[spin-polarised G0W0 from r²SCAN] Mg2O3V (P-3m1), start: r²SCAN: E(lowest empty d) − E_CBM (G0W0, r2SCAN starting point) = 0.98 eV
[spin-polarised G0W0 from r²SCAN] CdVO3 (Pnma), start: r²SCAN: E(lowest empty d) − E_CBM (G0W0, r2SCAN starting point) = 0.08 eV
[spin-polarised G0W0 from r²SCAN] MgV2O5 (Cmcm), start: r²SCAN: E(lowest empty d) − E_CBM (G0W0, r2SCAN starting point) = 0.00 eV
[spin-polarised G0W0 from r²SCAN] CrGeO6Sb (P4_2nm), start: r²SCAN: E(lowest empty d) − E_CBM (G0W0, r2SCAN starting point) = 0.72 eV
[spin-polarised G0W0 from r²SCAN] calcite-type vanadium borate (R-3c), start: r²SCAN: E(lowest empty d) − E_CBM (G0W0, r2SCAN starting point) = 0.00 eV
[spin-polarised G0W0 from r²SCAN] triclinic copper metavanadate: E(lowest empty d) − E_CBM (G0W0, r2SCAN starting point) = 0.00 eV